Computed values

formula, space group, case, functional, remark, result
HfO2, Pca21, "Mg on Hf's site next to Ta on Hf's site, in its lowest form at each charge", HSE06, the supercell may bias an open shell's anisotropy; not checked against measurements, "lowest of the three principal elastic dipole components, charge -2, Fermi level pinned to the VBM (positive = lattice dilation) -3.0 eV; intermediate principal value of the elastic dipole tensor (positive = expansive) for charge state -2, Fermi level at the VBM 3.2 eV; P_1 in the -2 charge state for E_F = E_v (elastic dipole principal values ordered P_1 ≥ P_2 ≥ P_3, positive for dilatation of the crystal) 6.3 eV"
diffusion of the O interstitial or interstitialcy in bulk WC-type TaN, -, -, RPBE, not checked against measurements, migration activation energy 3.76 eV
gas-phase dissociative ionization e⁻ + MgCp(SiH3) → Mg(SiH3)⁺ + Cp + 2 e⁻, -, -, PBE0-D3(BJ)//ωB97X-D3(BJ), not checked against measurements, "E_th (thermochemical, 0 K) 10.07 eV"
tetragonal TaAs, I41md, "freestanding (001) thin film (t = 2.93 nm), 20 atomic layers, unlike faces with the top one Ta-terminated", PBEsol on rescaled r2SCAN geometries, this method missed its lab check on elements' work functions, "electron work function W, mean of the top and bottom sides 4.64 eV"
Pd2Si, P-62m, "dissolved Al, rich limits set by the pure elements or spontaneous vacancies, ignoring other compounds", PBEsol on r2SCAN geometries, the same calculation in r2SCAN missed its lab check, "activation energy for Pd-vacancy-mediated diffusion at equilibrium under Pd-rich conditions, referenced to the most stable site 5.78 eV; activation energy for Pd-vacancy-mediated diffusion at equilibrium under Si-rich conditions, referenced to the most stable site 1.69 eV"
oxygen vacancy near the interface of silicon (001) with HfO2, -, "2.7 Å into the amorphous HfO2 from interface 1, the upper (001) face of Si against HfO2, total charge 0, reaction: the O vacancy + H2 → 2 H on its cations", HSE06, "one path at one site in one model; the start was held apart, and is no minimum; the H2 is bound to the site; not checked against measurements", energy change from the isolated neutral site and gaseous H2 to the initial state 0.65 eV
AlN, -, "complex of a vacant nitrogen site and a substitutional silicon impurity at the aluminum site, net spin 0 μB at charge -2 and 1 μB at charge -3", r2SCAN, "one charge is never the lowest (negative U); one vibration describes it poorly; such barriers missed their lab check, and real ones can be far lower", "classical electron trapping barrier from configuration-coordinate potential energy curves, defect charge -2 before capture 0.15 eV; Marcus barrier for electron capture in charge state -2 0.10 eV"
amorphous In-Ga-Zn oxide (In:Ga:Zn = 1:4:1), -, "In atom (bonded to 6 O; 3.82 Å from the defect) at an O vacancy (charge 0; the missing O was bonded to 1 In, 1 Ga and 2 Zn; nearest metals Zn at 1.7 Å, In at 1.7 Å, Zn at 1.8 Å, Ga at 2.4 Å and Ga at 3.6 Å)", r2SCAN, "such values missed their lab check, which had only other elements; a learned potential made the glass", ¹¹⁵In NMR quadrupolar coupling parameter C_Q 277 MHz; asymmetry parameter η of the electric field gradient tensor 0.54